Calculated properties

WC-type molybdenum mononitride was studied in DFT-LDA, where its D(E) averaged from about 0.2 eV below to about 0.2 eV above E_F equals 0.521 states/eV per atom and its mean Fermi speed equals 6.514 10⁵ m/s.

BaSrBiVO6 (R3) (using the BaSrBiSbO6 cell parameters) was studied in HSE06 hybrid DFT (remark: without LO-TO splitting), where its maximum zone-center phonon frequency (no LO-TO splitting) equals 812 cm-1.

Within PET-OMAD-S (machine-learned potential), SnPbGe2 (Pmc2_1) (+1.6% (001) biaxial strain, out-of-plane dimension fixed) is found to have a lowest optical-branch frequency at the BZ center (negative for an imaginary mode) of 24.60 cm-1.

Within DD-RSH-CAM, K3ClBr2 (P-3m1) (at 0.5 gigapascals) is found to have a calculated energy gap of 8.0 eV.

ZnSb2Te (R3m) was studied in optB86b-vdW+U, where its volume per atom equals 31 Å^3/atom.

NaGeP (R3m) was studied in DFT (PBEsol), where its B_0 equals 43 GPa.

Within DFT (PBEsol), MgHgZn2Se4 (P-4m2) (-3% (001) biaxial strain) (remark: without LO-TO splitting) is found to have a maximum zone-center phonon frequency (no LO-TO splitting) of 331 cm-1.

Ti2Mo2N3 (I4/mmm) was studied in PET-OMat-S (machine-learned potential), where its lowest optical-branch frequency at the BZ center (negative for an imaginary mode) equals 96.08 cm-1.